{"formula": "(001) Ni3Pt2 surface", "sg": "C2/m", "case": "film thickness 8.4 Å", "xc": "MEAM (force field)", "γ_surf [J/m²]": 2.0}
{"formula": "MoNbS4", "sg": "C2/m", "xc": "PBE+D3(BJ)", "computed E_gap [eV]": 0.0}
{"formula": "Ga8Te2Se5S", "sg": "Pm", "case": "neutral Se vacancy (site 2 of 5), 32-atom supercell", "xc": "BLYP+D3", "computed energy gap between occupied and unoccupied states [eV]": 0.188}
{"formula": "PtSnSe4", "sg": "P-3m1", "case": "substitutional Al on the Sn site, substituted fraction x = 1/4", "xc": "PBE+D3(BJ)", "mean density of states in a window of roughly ±0.4 eV centred on E_F [states/eV per atom]": 0.194}
{"formula": "β-Pt2Si", "xc": "DFT-PBEsol", "cell length a [Å]": 6.482, "c lattice constant [Å]": 3.541, "mass density [g/cm^3]": 16.17, "avg. NN distance r_NN [Å]": 2.417, "minimum distance between any two atoms [Å]": 2.368, "experiment": "a = 6.44, c = 3.573 Å (Fe2P type), density = 16.271 g/cm³ (β, Fe2P type, X-ray density)"}
{"formula": "Sn2SSe3", "sg": "P3m1", "case": "neutral S-on-Sn antisite (next to 6 Se), 24-atom cell, from the pure elements", "xc": "DFT (LDA)", "remark": "doubtful: it includes the strain energy of another functional's geometry", "defect formation enthalpy ΔH_f [eV]": 2.0}
{"formula": "PbSi5C6", "sg": "Pm", "case": "neutral Si-on-C antisite (site 3 of 6), 24-atom cell, from the pure elements", "xc": "PET-OMAD-S (machine-learned potential)", "defect formation enthalpy ΔH_f [eV]": 3.4}
{"formula": "RhCo", "sg": "P63/mmc", "xc": "PET-OMat-S (machine-learned potential)", "G_H [GPa]": 101.8, "Hill Young's modulus E_H [GPa]": 243.3, "elastic constant C11 [GPa]": 286.2, "elastic constant C12 [GPa]": 65.87, "elastic constant C13 [GPa]": 45.27, "elastic constant C33 [GPa]": 309.3}
{"formula": "Al4GaAs3Sb2", "sg": "Cm", "case": "substitutional In on the Al site (next to 3 As and 1 Sb), substituted fraction x = 1/12", "xc": "PBE+D3(BJ)", "computed largest E_g near the Fermi energy [eV]": 0.761, "computed energy gap between occupied and unoccupied states [eV]": 0.761}
{"formula": "zinc-blende InSb", "xc": "DFT-PBE", "remark": "doubtful: it includes the strain energy of another functional's geometry", "ΔE_f [eV atom⁻¹]": -0.1, "experiment": "formation enthalpy = -0.158 eV/atom (298.15 K)"}
{"formula": "(010) Al3PAsSb surface", "sg": "Cm", "case": "film thickness 6.1 Å", "xc": "DFT-r2SCAN", "ionization potential (IP) [eV]": 5.5}
{"formula": "HfVO4", "sg": "Cmmm", "case": "(010) surface, 6.6 Å film", "xc": "DFT-PBEsol", "mean density of states in a window of roughly ±0.2 eV centred on E_F [states/eV per atom]": 0.348, "DOS spin polarization near E_F [%]": 100, "largest atomic spin magnetic moment [μB]": 0.792}
{"formula": "InBi2SbS2Te4", "sg": "Pm", "xc": "DFT (LDA)", "G_H [GPa]": 18.86, "Hill Young's modulus E_H [GPa]": 48.39, "frequency of the highest optical mode at Γ in the computed cell [1/cm]": 206.8, "Poisson's ratio (Hill)": 0.283}
{"formula": "(11-20) HgZnSSe surface", "sg": "R3m", "case": "film thickness 6.1 Å", "xc": "PW91", "conduction band minimum below the vacuum level [eV]": 4.3}
{"formula": "(100) Ga3Ta2 surface", "sg": "P4/m", "case": "film thickness 9.5 Å", "xc": "PET-OMat-S (machine-learned potential)", "γ_surf [J/m²]": 1.4}
{"formula": "zinc-blende InP", "sg": "F-43m", "case": "neutral interstitial H, 32-atom host supercell, In-rich regime", "xc": "PBE+D4", "remark": "doubtful: it includes the strain energy of another functional's geometry", "defect formation enthalpy ΔH_f [eV]": 1.6}